Computed values

crystal, space group, system, method, remark, result
SrMnOTe, Cmcm, -, GGA-PBEsol, -, formation energy -1.3 eV per atom
Be₂Zn₂STe₃, Cm, "(001) biaxial strain, ε∥ = +3%, ε⊥ = 0", PW91, -, calculated minimum vertical band gap 1.245 eV
PbGe₇, Pmm2, -, GGA-PBE, -, formation energy 0.1 eV per atom
Hf₃ZrSe₇Te, -, ultrathin sheet, GGA-PBEsol, doubtful, "near-Fermi-level density of states (DOS, window half-width ≈ 0.2 eV) 0.114 states/eV per atom"